Computed values

compound  symmetry  functional  remark  net magnetization [Bohr magnetons per atom]
Ti$_5$N$_4$  R$\bar{3}$m  r2SCAN meta-GGA  the magnetic order is undecided  0.00
SnNiS  Pca2$_1$  r2SCAN+rVV10  -  0.00